DFT (PBEsol) run on TlCr3Se5 (P-1) finished: unit-cell parameter a = 3.624 Å, unit-cell parameter b = 10.08 Å, lattice constant c = 11.21 Å